Simulation summary

DFT-HSE06 predicts that NaBa4CuO4(CO3)2 in I-42m has an ion-clamped dielectric constant of 3.33, a real part of the refractive index of 1.83, an optical anisotropy Δn of 0.060, an electronic zero-frequency reflectivity R(0) of 0.085 and an α_e of 27.3 Å³ per formula unit. r²SCAN+U and PBEsol+U gives Bi2CoMnO6 in C2/c, No. 15 a band center of the strongest IR absorption of 401 1/cm, an intensity of the strongest infrared line of 1039 km/mol, a total infrared intensity of 10474 km/mol and an ω_LO,max of 626 1/cm.